Calculated properties

We ran r2SCAN on Mn2Cu2AsP (C222) and found that its formation energy from the elements is -0.3 eV atom⁻¹.